{"compound": "PbSnCl4", "system": "2D form, lattice fixed to that of PbSnBr4", "method": "SCAN", "conduction band minimum below the vacuum level [eV]": 4.46}
{"compound": "ordered Sn0.5Ge0.5Bi2Te4", "system": "2D form", "method": "r2SCAN", "conduction band minimum below the vacuum level [eV]": 4.28}
{"compound": "ZrSe2", "system": "2D form", "method": "optB88-vdW", "conduction band minimum below the vacuum level [eV]": 5.31}
{"compound": "GeTe", "system": "2D form, biaxially strained in plane by +0.5%", "method": "PBEsol", "conduction band minimum below the vacuum level [eV]": 3.46}